First-principles data

AM05 predicts that Cs$_{3}$La$_{2}$LuS$_{6}$ (C2/m, #12) (remark: doubtful: it includes the strain energy of another functional's geometry) has a formation energy of -1.79 eV/atom.

PET-OMat-S (machine-learned potential) predicts that In$_{4}$PSbAs$_{2}$ (Pmm2, #25) has a formation energy of -0.19 eV/atom.

LDA gives AlIn$_{3}$ (Pm-3m, #221) a formation energy of 0.11 eV/atom.

LDA+SOC gives GeSb$_{2}$Se$_{4}$ (R3m, #160) (remark: doubtful: it includes the strain energy of another functional's geometry) a formation energy of -0.22 eV/atom.

PET-OMAD-S+D3(BJ) (machine-learned potential) gives HfZrBr$_{2}$Cl$_{6}$ (P1, #1) a formation energy of -1.85 eV/atom.

PBEsol predicts that Cu$_{2}$In$_{2}$SSe$_{3}$ (C2, #5) (remark: doubtful: it includes the strain energy of another functional's geometry) has a formation energy of -0.43 eV/atom.

r²SCAN predicts that In$_{4}$GaP$_{5}$ (R3m, #160) has a formation energy of -0.38 eV/atom.

r²SCAN gives CsZnBAsPO$_{8}$ (P1, #1) (remark: doubtful: it includes the strain energy of another functional's geometry) a formation energy of -2.06 eV/atom.

SCAN predicts that cubic antiperovskite Ca$_{3}$PbO (remark: doubtful: it includes the strain energy of another functional's geometry) has a formation energy of -1.79 eV/atom.

PBEsol predicts that Hf$_{2}$GeSiO$_{8}$ (I-4, #82) has a formation energy of -2.98 eV/atom.

SevenNet-0 (machine-learned potential) predicts that La$_{3}$AlO$_{6}$ (Cmc2$_{1}$, #36) has a formation energy of -3.42 eV/atom.

PBEsol gives FeCoPtNi (Pm, #6) a formation energy of -0.05 eV/atom.

MACE-MPA-0 (machine-learned potential) gives chalcopyrite lithium gallium selenide a formation energy of -0.93 eV/atom.

MACE-MPA-0 (machine-learned potential) gives BAlSb$_{2}$ (R3m, #160) a formation energy of 0.27 eV/atom.

r²SCAN predicts that Ag$_{4}$Zn$_{2}$Si$_{2}$S$_{5}$O$_{3}$ (P1, #1) has a formation energy of -0.99 eV/atom.

PBE gives Mg$_{5}$ZnO$_{6}$ (C2/m, #12) a formation energy of -2.49 eV/atom.